{"compound": "CrMoN", "space_group": "P4/nmm, no. 129", "system": "in the NbCrN lattice", "method": "SCAN", "electronic DOS in a window of about ±0.2 eV centered on the Fermi energy [states/eV per atom]": 0.460}
{"compound": "HfP2", "space_group": "P6/mmm, no. 191", "method": "rMS-RPBEl", "electronic DOS in a window of about ±0.2 eV centered on the Fermi energy [states/eV per atom]": 0.630, "average Fermi velocity [10⁵ m/s]": 7.538}
{"compound": "Co2Ge2Pb", "space_group": "P-3m1, no. 164", "method": "LDA", "electronic DOS in a window of about ±0.2 eV centered on the Fermi energy [states/eV per atom]": 0.648, "Voigt–Reuss–Hill shear modulus [GPa]": 26.17, "Hill-averaged Young's modulus [GPa]": 73.59, "single-crystal elastic constant C11 [GPa]": 150.4, "single-crystal elastic constant C12 [GPa]": 115.7, "single-crystal elastic constant C13 [GPa]": 85.14}
{"compound": "Ti2S2SeTe", "space_group": "P3m1", "method": "SCAN", "electronic DOS in a window of about ±0.2 eV centered on the Fermi energy [states/eV per atom]": 0.345}
{"compound": "HgLaOSb", "space_group": "P4/nmm, no. 129", "system": "in the LaHgAsO lattice", "method": "LDA", "electronic DOS in a window of about ±0.2 eV centered on the Fermi energy [states/eV per atom]": 0.051}
{"compound": "AuPd4Sn", "space_group": "C2/m, no. 12", "system": "+1.5% strain along [001], no Poisson relaxation", "method": "HSEsol", "electronic DOS in a window of about ±0.2 eV centered on the Fermi energy [states/eV per atom]": 0.292, "energy difference ΔE with respect to the unstrained lattice [meV per atom]": 2.263, "stress along the uniaxial loading direction (positive for tension) [GPa]": 3.107}
{"compound": "La5YIn2N2", "space_group": "I4/mmm", "method": "HISS", "electronic DOS in a window of about ±0.2 eV centered on the Fermi energy [states/eV per atom]": 0.373}
{"compound": "Ir2Mg2Y", "space_group": "I4/mmm, no. 139", "method": "HSE06", "electronic DOS in a window of about ±0.2 eV centered on the Fermi energy [states/eV per atom]": 0.278}
{"compound": "IrNi2Sr2", "space_group": "Immm, no. 71", "method": "PBEsol", "electronic DOS in a window of about ±0.2 eV centered on the Fermi energy [states/eV per atom]": 0.678, "Voigt–Reuss–Hill shear modulus [GPa]": 34.34, "Hill-averaged Young's modulus [GPa]": 88.61, "isotropically averaged Drude plasma energy [eV]": 3.421, "bulk resistivity × MFP, directional mean [10⁻¹⁶ Ω m²]": 18.70, "isotropic Poisson ratio (VRH)": 0.290}
{"compound": "Fe5Ru", "space_group": "C2/m, no. 12", "method": "PBEsol", "electronic DOS in a window of about ±0.2 eV centered on the Fermi energy [states/eV per atom]": 0.919, "spin polarization P close to the Fermi level [%]": 24.48, "Voigt–Reuss–Hill shear modulus [GPa]": 102.3, "Hill-averaged Young's modulus [GPa]": 265.5, "largest local spin magnetic moment μ_spin [Bohr magnetons]": 2.413, "isotropic Poisson ratio (VRH)": 0.297}
{"compound": "CoInIrSc", "space_group": "F-43m, no. 216", "method": "HSE06", "electronic DOS in a window of about ±0.2 eV centered on the Fermi energy [states/eV per atom]": 0.144, "Voigt–Reuss–Hill shear modulus [GPa]": 94.11, "Hill-averaged Young's modulus [GPa]": 238.3, "single-crystal elastic constant C11 [GPa]": 262.5, "single-crystal elastic constant C12 [GPa]": 123.5, "single-crystal elastic constant C44 [GPa]": 115.3}
{"compound": "Al6CuLa", "space_group": "P4/mmm, no. 123", "method": "r2SCAN", "electronic DOS in a window of about ±0.2 eV centered on the Fermi energy [states/eV per atom]": 0.267}
{"compound": "AuIrTi4", "space_group": "P4/mmm, no. 123", "system": "in the Ti4IrCu lattice", "method": "PBEsol+SOC", "electronic DOS in a window of about ±0.2 eV centered on the Fermi energy [states/eV per atom]": 0.498}
{"compound": "Ni3Sn", "space_group": "P63/mmc", "system": "+1.6% biaxial strain in the (10-10) plane, other dimensions held", "method": "HSE06", "electronic DOS in a window of about ±0.2 eV centered on the Fermi energy [states/eV per atom]": 0.330, "energy difference ΔE with respect to the unstrained lattice [meV per atom]": 8.058, "average in-plane normal stress (+ tensile, − compressive) [GPa]": 6.185}
{"compound": "CoMo3Rh2", "space_group": "P-6m2, no. 187", "system": "pressure: 4 GPa", "method": "SCAN", "electronic DOS in a window of about ±0.2 eV centered on the Fermi energy [states/eV per atom]": 0.914, "spin polarization P close to the Fermi level [%]": -5.61, "largest local spin magnetic moment μ_spin [Bohr magnetons]": 1.217}
{"compound": "GaIn2Zr", "space_group": "I4/mmm, no. 139", "system": "pressure: 1 GPa", "method": "r2SCAN", "electronic DOS in a window of about ±0.2 eV centered on the Fermi energy [states/eV per atom]": 0.275, "average Fermi velocity [10⁵ m/s]": 7.958}